Calculations on migration of the N_Si–Vac_Si pair in 4H-silicon carbide (path: the lowest for long-range travel within one plane, charge -2) with DD-r2SCAN (remark: the supercell may bias an open shell's anisotropy; not checked against measurements) yield a biaxial strain sensitivity of the activation energy for migration, (001) plane, tension positive of 34 meV/%, a (∂Em/∂ε)_min over orientations, uniaxial stress along [100], tension positive of -87 meV/% and a largest (most positive) strain coefficient of the migration energy among orientations, under uniaxial tension along [100] of 141 meV/%.